Simulation summary

[PET-OMat-S (machine-learned potential)] InGa3SbAs3 (Amm2): shear modulus (Hill average) = 28.20 GPa, Young's modulus (Hill average) = 71.17 GPa, highest zone-centre vibration of the computed cell = 224.9 cm⁻¹, energy of mixing from InGa3Sb4 and InGa3As4 in the Amm2 structure = 42.33 meV/atom, Poisson's ratio (Hill average) = 0.262, Vickers hardness (empirical estimate) = 4.259 GPa
[MACE-MPA-0+D3(BJ) (machine-learned potential)] SiGeN2O (P21): shear modulus (Hill average) = 69.01 GPa, Young's modulus (Hill average) = 163.9 GPa, energy of mixing from Si2N2O and Ge2N2O in the Cmc21 structure = 2.088 meV/atom
[Stillinger-Weber (force field)] Cd2Zn4S3Se3 (Cm): shear modulus (Hill average) = 35.13 GPa, Young's modulus (Hill average) = 90.88 GPa, highest zone-centre vibration of the computed cell = 441.1 cm⁻¹, Poisson's ratio (Hill average) = 0.293, longitudinal speed of sound in a polycrystal = 4.925 km/s, transverse speed of sound in a polycrystal = 2.663 km/s
[GGA-PBEsol] SnGe2N4 (P21/m): shear modulus (Hill average) = 54.48 GPa, Young's modulus (Hill average) = 146.8 GPa, highest zone-centre vibration of the computed cell = 881.4 cm⁻¹, energy of mixing from Sn3N4 and Ge3N4 in the P63/m structure = 34.87 meV/atom, Poisson's ratio (Hill average) = 0.347, Vickers hardness (empirical estimate) = 8.226 GPa